Pt2 Sc1 Sr1 (space group P4/mmm) by r2SCAN -> EFG Vzz (Pt) -4.52 ×10²¹ V/m², EFG asymmetry (Pt) 0.00
Ag3 Cl8 Cu1 (space group C2/m) by r²SCAN+rVV10 shifted to the HSE06 gap -> n at 589 nm 0.93
Cr3 Fe1 Rh12 (space group P4/mmm) by r²SCAN with spin–orbit coupling -> Fe orbital magnetic moment (spin quantization axis along c) 0.059 μ_B, Fe orbital magnetic moment (spin quantization axis along a) 0.063 μ_B
ordered Hf₁.₅Zr₀.₅Co (space group Fmm2) by r²SCAN with spin–orbit coupling -> Co orbital moment for magnetization along the b axis 0.042 μ_B
Cu5 S7 Si2 (space group Cc), neutral Si vacancy, Wyckoff position 4a at (0.14, 0.17, 0.71), Si-rich limit by r2SCAN -> defect formation energy without geometry optimisation 4.33 eV
Ca2 Ga1 Ir3 (space group R3̄m) by r2SCAN -> Ir quadrupolar coupling constant CQ (absolute value) 520 MHz, highest-frequency Ir NQR line 263 MHz
Ga4 Hg1 Sb4 Te1 (space group R3m), Ga vacancy, Wyck. 3a, frac. coords. 0 0 0.2 by HSE06 -> (-/0) thermodynamic transition level above the valence band edge 0.02 eV, (-/0) thermodynamic transition level below the conduction band edge 0.55 eV
I41md TaP(001) on R-3 MgPdF6(11-20) by r²SCAN+rVV10 (remark: this method failed a lab check: work of separation) -> work of interfacial separation 4.46 J m⁻²
BaF (space group I-43m) by r2SCAN -> ħω_p 0.23 eV, Fermi velocity vF (rms) 1.66 ×10⁵ m/s
Ni12 Sn3 Zn1 (space group P4/mmm) by r²SCAN with spin–orbit coupling -> magnetocrystalline anisotropy constant -0.0004 MJ/m³, E_MCA -0.0001 meV per magnetic atom
rhombohedral LAO (space group R3̄c), defect pair of an Al vacancy and an O vacancy by HSE06 (remark: a level of v_Al–v_O may be missing) -> metastable (-/0) thermodynamic transition level above the valence band edge 0.83 eV, metastable (-/0) thermodynamic transition level below the conduction band edge 4.63 eV
CuAuSn2Se4 (space group Fmm2), 197Au Mössbauer spectrum by r²SCAN+rVV10 -> Au Mössbauer ΔEQ -4.65 mm/s, EFG Vzz (Au) -43.6 ×10²¹ V/m², EFG asymmetry (Au) 0.18
palladium(II) fluorosulfate (space group P3̄), temp. 300 K by r²SCAN+rVV10 -> median velocity of phonons carrying heat along the worst-conducting direction 1.2 km/s, median lifetime of the phonons responsible for heat conduction along the hardest heat-flow direction 11 ps
La2NBr2F (space group Ibam), Br on N's site, in the growth that favours it most by r²SCAN with HSE06 band edges (remark: further charges may be stable) -> formation energy for EF in the middle of the band gap 0.11 eV
Ti2Se3 (space group R-3c) by r²SCAN with spin–orbit coupling -> μ₀H_a 1.6 T
OsSeS (space group P21/c) by r2SCAN -> EFG Vzz (Os) 12.4 ×10²¹ V/m², EFG asymmetry (Os) 0.93, Os quadrupolar coupling constant CQ (absolute value) 258 MHz, highest-frequency Os NQR line 146 MHz